First-principles data

At the B1WC level, Pb4CdTe2Se3 [Cm] shows a calculated bandgap energy of 1.13 eV.
According to MS-PBEl, CaF2 [P42/mnm] has a calculated bandgap energy of 7.37 eV. Experiment gives CaF2 (Fm-3m) a band gap of 12.0 eV (approximate value).
According to HSE06 hybrid DFT, γ-P3N5 [Imm2] has a calculated bandgap energy of 4.17 eV. As measured, P3N5 (amorphous) has an optical gap of 5.1 eV (film, approximate value).
According to r2SCAN meta-GGA, D03 Cu3Al (+2% uniaxial deformation along [001]) has a calculated bandgap energy of 0.00 eV.